First-principles data

formula	space group	case	experiment	functional	remark	result
HfPbSe3	No. 38	-	-	PET-MAD-S 1.6 (machine-learned potential)	-	atomic volume 29.0 A^3/atom
SnLi2GeS4	No. 8	-1% (100) biaxial strain	-	SCAN+rVV10	doubtful	harmonic average of the effective mass of holes over crystal directions 0.630 mₑ
SiC	P-3m1	-	SiC (phase not stated): band gap = 3.0 eV (indirect, at low temperature)	PBEsol	doubtful	theoretical band gap E_g 1.06 eV
OsSb6O12	No. 148	-	-	rev-vdW-DF2	-	mean density of states in a window of roughly ±0.4 eV centred on E_F 0.318 states/eV per atom
AgCaTeBr	No. 166	-	-	r2SCAN	doubtful: it includes the strain energy of another functional's geometry	formation energy from the elements -1.40 eV/atom
La2ErO4Cl	No. 123	-	-	PBEsol+SOC	not the ground state	maximum local spin moment 2.702 Bohr magnetons; highest atom-resolved orbital moment m_L in absolute value 3.254 Bohr magnetons
In5N2Sb3	No. 44	-	-	vdW-DF-cx	-	mean density of states in a window of roughly ±0.2 eV centred on E_F 0.271 states/eV per atom
MoTa2Ti	No. 71	-	-	PBEsol+DMFT	-	theoretical band gap E_g 0.00 eV
C16H24B2P2	No. 2	-	-	GLLB-SC	-	effective mass of electrons 2.53 mₑ
Ga5Al3Se7S	P3m1	at 1.5 GPa	-	DSH	-	theoretical band gap E_g 1.87 eV
InPd2Zr2P	No. 122	-	-	PBEsol	-	atomic volume 19.4 A^3/atom
CrTa2Ba3O9	No. 164	ε = +2% along [0001], all other strain components zero	-	r2SCAN	-	net spin moment 0.13 μB per atom